Compound; Space group; Case; Theory; Remark; Result
IrO2 (iridium(IV) oxide); P42/mnm, No. 136; Cl bound to the O vacancy, Cl with 3 Ir and 5 O neighbors; r²SCAN; not checked against measurements; "binding energy of interstitial Cl to the vacancy (positive if they attract, without zero-point energy) 6.67 eV; binding energy of interstitial Cl to the vacancy (positive if they attract, with zero-point energy) 6.67 eV"
fluorinated β-Ga2O3(010), θ(F) = 11.6 nm⁻²; -; reaction Ga* + F* + NH3(g) → Ga(NH2)* + HF(g) at a top Ga atom (originally bonded to 3 F and 2 O), cell area 1.37 nm²; rev-vdW-DF2//r²SCAN+rVV10; "not checked against measurements; the surface is metastable, as it has a lower form"; reaction energy of the ligand's uptake -0.53 eV
In in place of one Ti atom 3.1 Å below the Si/Ti-terminated TiSi(210) surface; -; axes b < c < a; r²SCAN+rVV10 on rescaled rev-vdW-DF2 geometries; the same calculation in rev-vdW-DF2 missed its lab check on pure metals; "substitution energy (In taken from gaseous InH3 minus 3/2 H2, Ti returned to solid Ti) 1.68 eV; segregation energy (from the like site 5.1 Å deep, negative if this site is favored) -0.48 eV"
fluorinated (-111) face of monoclinic-phase HfO2 carrying 18.3 fluorine atoms per square nanometer; -; "surface F atom (bonded to Hf; 0.5 Å below the adsorbate-free surface's top heavy atom) beside intact adsorbed MeSH, 0.76 nm⁻² coverage"; PBEsol ΔSCF on r²SCAN+rVV10 geometries; "its lab check passed, but had no case like this; the surface is metastable, as it has a lower form; a bond of the surface opens"; core-level F 1s binding energy (from the vacuum level of the adsorbate-free surface, calibrated to one measured line) 691.07 eV
bilayer heterojunction with a HfS2 top layer and a polar CuInP2Se6 bottom layer; -; commensurate √3×√3/1×1 stack, 30° relative rotation, matching strain applied to the polar layer, its dipole moment directed towards HfS2, which faces its copper side; r²SCAN+rVV10; not checked against measurements; "interlayer binding energy 17.82 meV/Å²; interlayer spacing between the facing atomic planes 3.170 Å; electrostatic potential step (vacuum above minus below) 0.272 V; electron transfer from the polar layer to HfS2 3.19 ×10¹² cm⁻²"
formation of H2O and SiF(OH)2(OGeH3) from H2O2 and SiF(OH)2(GeH3) in aqueous solution; -; un-ionized molecules at 1 M in pure water, without explicit solvation; DLPNO-CCSD(T)/CBS//B3LYP-D4 plus ωB97M-V/SMD solvation; checked against only a few measurements; Gibbs energy of reaction at 25 °C -480.0 kJ/mol
amorphous In-Zn oxide (In:Zn = 5:1); -; "In atom (bonded to 5 O; 3.52 Å from the defect) at an O vacancy holding two H (charge +2; as one H on metal and a hydroxyl; the missing O was bonded to 3 In; nearest metals In at 2.0 Å, In at 2.3 Å, In at 2.7 Å, Zn at 2.8 Å and In at 3.5 Å)"; LAK on r²SCAN geometries; "such values missed their lab check, which had only other elements; a learned potential made the glass"; quadrupole coupling C_Q of ¹¹⁵In 218 MHz
elementary step cyclo[CH(SiH)CHCHCHCH]* → cyclo[CH(Si)CHCHCHCH]* + H* on C54-type TiSi2(131) with mixed Si/Ti termination (lattice setting a < b < c); -; -; rev-vdW-DF2; not checked against measurements; reaction energy (each species adsorbed separately) -0.04 eV
amorphous In-Ga-Zn oxide (In:Ga:Zn = 2:3:1); -; "O atom (bonded to 1 In, 1 Ga and 1 Zn; 3.26 Å from the defect) at interstitial H (charge +1; as a hydroxyl; nearest metals Ga at 2.5 Å, In at 2.7 Å, In at 2.9 Å, Zn at 3.1 Å and Ga at 3.1 Å)"; HSE06 on r²SCAN geometries; "such values missed their lab check; a learned potential made the glass"; quadrupole coupling C_Q of ¹⁷O 4.68 MHz
CH3CH2I(ads) → CH2CH2I(ads) + H(ads) on Ru(0001) with 1.3 nm⁻² of preadsorbed 1,5-cyclooctadiene; -; 1.59 nm² cell, cod: 1,5-cyclooctadiene; harmonic transition-state theory on rev-vdW-DF2; "this method missed its lab check on clean surfaces' barriers; any barrier to entering the layer is left out; the saddle is mainly another motion than the bond's breaking; may be too fast, as any rise to the separated fragments isn't counted; a reactant or product has no intact minimum; further bonds break past the saddle"; log10 of the reaction probability per collision from the gas (300 °C, if the layer doesn't block it) 0.0
Re; P63/mmc; free-standing 0.72 nm thick (10-10) film, 6 atomic layers, both faces Re-terminated and cut 0.80 Å above the next layer; RPBE on rescaled r²SCAN geometries; -; density of states at the Fermi level 1.06 states/(eV atom)
β-carborundum; -; substitutional Ga impurity at the C site, charge state +1, 2 unpaired electrons, free-carrier scattering neglected, defect concentration 1 × 10²⁰ cm⁻³; HSE06 (partly with r²SCAN force constants) + T-matrix and Boltzmann transport; "the same calculation in r2SCAN missed its lab check on dopants that give free carriers; leaves out scattering by the defect's spin or reorientation; rough, as its electronic state depends on the k-points"; "mean phonon-defect scattering rate from the mass change alone (2 THz) 0.32 ns⁻¹; mean phonon-defect scattering rate from the mass change alone (3 THz) 2.1 ns⁻¹; mean phonon-defect scattering rate from the mass change alone (4 THz) 9.7 ns⁻¹; mean phonon-defect scattering rate from the mass change alone (6 THz) 160 ns⁻¹; mean phonon-defect scattering rate from the mass change alone (8 THz) 120 ns⁻¹; mean phonon-defect scattering rate from the mass change alone (12 THz) 55 ns⁻¹"